Computed values

ReSTe [No. 186] by PBE+D3(BJ) (remark: without LO-TO splitting) => highest optical phonon frequency at Γ 379 cm⁻¹
InGa2YN4 [No. 10] by GGA-PBEsol (remark: without LO-TO splitting) => highest optical phonon frequency at Γ 606 cm⁻¹
CrTiSr2Te6 [No. 164] by MACE-MPA-0 (machine-learned potential) (remark: without LO-TO splitting) => highest optical phonon frequency at Γ 239 cm⁻¹
L10 TiGa [P4/mmm] by GGA-PBEsol (remark: without LO-TO splitting) => highest optical phonon frequency at Γ 273 cm⁻¹
Hg2SeTe [P-4m2] by Stillinger-Weber (force field) (remark: without LO-TO splitting) => highest optical phonon frequency at Γ 205 cm⁻¹
alpha-Li3Sb, external pressure of 1.5 GPa by GGA-PBEsol (remark: without LO-TO splitting) => highest optical phonon frequency at Γ 450 cm⁻¹
NbTaLi2O6 [No. 123] by r²SCAN (remark: without LO-TO splitting) => highest optical phonon frequency at Γ 920 cm⁻¹
cubic perovskite PbRbI3 by PET-OMAD-S (machine-learned potential) (remark: without LO-TO splitting) => highest optical phonon frequency at Γ 79 cm⁻¹